We ran DD-PBE0 on HSE06 geometries on Ga on Si's site in 4H-SiC in P63mc (4H polytype, charge 0, spin 1/2, on the hexagonal site of Si, about C1 symmetry, nucleus: Si with 4 C at 1.87 to 1.90 Å, 4.86 Å from the atom with the most spin) (remark: rough, as it's sensitive to the k-mesh; the isotropic part lacks core polarization) and found that its isotropic part of the ²⁹Si hyperfine tensor is 12.9 MHz and its anisotropic HF interaction constant b for ²⁹Si (defined by A∥ = a + 2b) is -2.53 MHz. When a defect pair of tellurium at a substitutional site and a monovacancy (TeSi–VSi) in diamond cubic silicon in Fd-3m, no. 227 (charge -1, spin 1/2, about Cs symmetry, nucleus: Si with 4 Si at 2.36 to 2.37 Å, 6.15 Å from the atom with the most spin, mean of 2 alike) is calculated with HSE06 (remark: the isotropic part lacks core polarization), the isotropic part of the ²⁹Si hyperfine tensor is -9.45 MHz and the anisotropic HF interaction constant b for ²⁹Si (defined by A∥ = a + 2b) is -1.72 MHz. We ran HSE06 on nitrogen substituting for oxygen (NO) in α-quartz silica in P3221, no. 154 (charge 0, spin 1/2, about C1 symmetry, nucleus: Si with 3 O at 1.61 to 1.62 Å and 1 N at 1.70 Å, 1.7 Å from the atom with the most spin, mean of 2 alike) (remark: the isotropic part lacks core polarization) and found that its isotropic part of the ²⁹Si hyperfine tensor is 38.4 MHz and its anisotropic HF interaction constant b for ²⁹Si (defined by A∥ = a + 2b) is -0.75 MHz. We ran HSE06 on a defect pair of carbon substituting for nitrogen and an oxygen vacancy defect (CN–VO) in sinoite (disilicon dinitride oxide) (charge 0, spin 1/2, about C1 symmetry, nucleus: Si with 1 O at 1.63 Å, 2 N at 1.72 Å and 1 C at 1.82 Å, 1.82 Å from the atom with the most spin) (remark: the isotropic part lacks core polarization) and found that its isotropic part of the ²⁹Si hyperfine tensor is 36.5 MHz and its anisotropic HF interaction constant b for ²⁹Si (defined by A∥ = a + 2b) is 0.88 MHz. When a nitrogen vacancy defect (VN) in beta-silicon nitride in P63/m, no. 176 (charge +2, spin 1/2, on the N site with 3 Si at a mean 1.73 Å, about Cs symmetry, nucleus: Si with 3 N at 1.68 Å, 3.5 Å from the atom with the most spin) is calculated with DD-PBE0 on HSE06 geometries (remark: this charge is never the stable one; the isotropic part lacks core polarization), the isotropic part of the ²⁹Si hyperfine tensor is -75.7 MHz and the anisotropic HF interaction constant b for ²⁹Si (defined by A∥ = a + 2b) is -12.4 MHz. We ran DD-PBE0 on HSE06 geometries on a vacancy of Si in zinc-blende SiGe in F-43m (an ordered alloy, charge -2, spin 1, about C3v symmetry, nucleus: Si with 4 Ge at 2.40 to 2.44 Å, 2.44 Å from the atom with the most spin, mean of 6 alike) (remark: the ground state is unsure; the isotropic part lacks core polarization) and found that its isotropic part of the ²⁹Si hyperfine tensor is -13.8 MHz and its anisotropic HF interaction constant b for ²⁹Si (defined by A∥ = a + 2b) is -2.95 MHz.